Computed values

r2SCAN+rVV10 predicts that initially clean rutile SnO$_2$(110) with 0.8 adsorbed HBr molecules per nm² (1.29 nm² cell) (remark: from a provisional projection; sensitive to the slab's thickness) has a mean Br-Sn ICOHP (added Br bonded to 1 Sn) of -4.70 eV and a mean Br-Sn bond order ICOBI (added Br bonded to 1 Sn) of 0.70.